the ordered Mg0.5Zn0.5O(11-20) surface (P3m1, no. 156) (8.2 Å thick) was studied in PET-OMat-S (machine-learned potential), where its surface energy σ equals 1.13 J m-2.